Calculated properties

- Ti4AlSn in C2/m: DFT (r2SCAN) volume 17.4 Å³/atom